Simulation summary

Compound, Space group, System, Theory, Remark, Enthalpy of formation [eV per atom]
ordered Ta₁.₅Nb₀.₅Ru, Amm2, -, vdW-DF3-opt2, -, -0.3
IrB, Pnma, -, PBEsol, -, -0.2
ordered In₀.₅Al₀.₅Se, Pmn2₁, -, r²SCAN, doubtful: it includes the strain energy of another functional's geometry, -0.7
Hf2Sn, I4/mmm, -, mBEEF, -, -0.4
ordered Zr₁.₅Ti₀.₅V₃Ir, R3m, -, r2SCAN+SOC, -, -0.5
Ta₃V₃Si₂Ge, P6̄, -, r²SCAN, -, -0.6
La₆AlSb₂, P6̄2m, -, HSE06, doubtful: it includes the strain energy of another functional's geometry, -0.8
Ag₇AuCuSn₂, Cm, -, r²SCAN, -, 0.0
NbTi₂Mo₂S₁₀, Cm, -, HSE06+D3(BJ), doubtful: it includes the strain energy of another functional's geometry, -1.2
Bi5SbSe3Te6, Cm, "sheet, 1 layer", r2SCAN+D4, doubtful: it includes the strain energy of another functional's geometry, -0.3
CrRu₅Al₄, P4/mmm, -, AM05, doubtful: it includes the strain energy of another functional's geometry, -0.5
Cs₂Sr₄BiSbO₁₀, C2/m, -, MACE-MPA-0 (machine-learned potential), -, -2.2
TaSe2, Cmce, -, rev-vdW-DF2, doubtful: it includes the strain energy of another functional's geometry, -0.8
SnGeTe3, P-31m, -, rev-vdW-DF2, -, -0.1
Hf₆MnZn₅, Immm, -, HSE06, doubtful: it includes the strain energy of another functional's geometry, -0.1
Ir₂Al₈Ge, C2/m, -, r²SCAN, -, -0.5
Pd₃AsSe, C2/m, -, HSE06, doubtful: it includes the strain energy of another functional's geometry, -0.4
BaSrAgCuO₄, Pmmm, -, r²SCAN, -, -1.8
B₄P₂AsSb, R3m, -, PBEsol, -, 0.0
BaZnO₂, Cmcm, -, HSE06, -, -2.1
GeSiC, I41md, -, r2SCAN+SOC, doubtful: it includes the strain energy of another functional's geometry, 0.4
Ba₃SrCa₂Pd₃Ag₃, C2, -, LDA, doubtful: it includes the strain energy of another functional's geometry, -0.4
ScPd₂Sn, P6₃/mmc, -, MS0, doubtful: it includes the strain energy of another functional's geometry, -1.0
Sr₂Rh, Fm3̄m, -, WC, doubtful: it includes the strain energy of another functional's geometry, -0.1